Simulation summary

1. bare RuAl(110), surface Ru atom (bonded to 6 Al and 4 Ru, and to S of the adsorbate; 0.2 Å above the adsorbate-free surface's top heavy atom) beside reacted SF6 (split into F3S (on Ru), 2 × F (on Al and Ru) and F (on Al)), coverage 1.00 per nm²: PBEsol ΔSCF on r²SCAN+rVV10 geometries (remark: its lab check passed, but had no case like this; other products may be lower) core-level Ru 3d5/2 binding-energy shift (relative to the substrate's own line) 0.75 eV